Task: estimate the PET-OMat-S (machine-learned potential) result for CaMnF6 (Fm-3m).
Answer: lowest optical phonon at the zone centre (negative if imaginary) 49.05 cm⁻¹

Q: What does DFT (PBEsol) give for Pd4Ni5 (I4/mmm)?
A: The lowest optical phonon at the zone centre (negative if imaginary) is 112.9 cm⁻¹.

Q: What does DFT (PBEsol) give for La2PtAs2 (P63/mmc)?
A: The lowest optical phonon at the zone centre (negative if imaginary) is -39.15 cm⁻¹.

Q: What does MACE-MPA-0 (machine-learned potential) give for Nb3WMo2 (Cmmm)?
A: The lowest optical phonon at the zone centre (negative if imaginary) is 118.8 cm⁻¹.

Q: What does MACE-MPA-0 (machine-learned potential) give for Mg2PtAg3O6 (C2/m)?
A: The lowest optical phonon at the zone centre (negative if imaginary) is 68.07 cm⁻¹.

Q: What does PET-OMat-S (machine-learned potential) give for CsPbBiCl6 (P312)?
A: The lowest optical phonon at the zone centre (negative if imaginary) is 15.08 cm⁻¹.

Task: estimate the DFT (PBEsol) result for Sc5GeTe5 (C2/m).
Answer: lowest optical phonon at the zone centre (negative if imaginary) 56.00 cm⁻¹

Q: What does DFT (PBEsol) give for Ca2ZnGa6 (C2/m)?
A: The lowest optical phonon at the zone centre (negative if imaginary) is 64.80 cm⁻¹.

Q: What does SevenNet-0 (machine-learned potential) give for HfGe2BiO8 (I-4m2)?
A: The lowest optical phonon at the zone centre (negative if imaginary) is 88.38 cm⁻¹.

Q: What does DFT (PBEsol) give for MgNbPt2 (P4/mmm)?
A: The lowest optical phonon at the zone centre (negative if imaginary) is 91.71 cm⁻¹.

Q: What does DFT (PBEsol) give for TiNbSb (P4/nmm)?
A: The lowest optical phonon at the zone centre (negative if imaginary) is 102.2 cm⁻¹.

Q: What does DFT (PBEsol) give for PdNiGe (P-62m)?
A: The lowest optical phonon at the zone centre (negative if imaginary) is 96.44 cm⁻¹.

Task: estimate the DFT (PBEsol) result for MnFe3PtPd (Pmm2) (remark: doubtful).
Answer: lowest optical phonon at the zone centre (negative if imaginary) 78.28 cm⁻¹

Task: estimate the MACE-MPA-0 (machine-learned potential) result for ZrNiCuAl (P-6m2).
Answer: lowest optical phonon at the zone centre (negative if imaginary) 109.5 cm⁻¹

Q: What does DFT (PBEsol) give for SrS3 (P-421m)?
A: The lowest optical phonon at the zone centre (negative if imaginary) is 92.72 cm⁻¹, the mean electronic relative permittivity is 7.096 and the long-wavelength refractive index (mean over directions) is 2.664.

Task: estimate the PET-MAD-S 1.6+D3(BJ) (machine-learned potential) result for Cu2TeBr6 (R-3).
Answer: lowest optical phonon at the zone centre (negative if imaginary) 43.05 cm⁻¹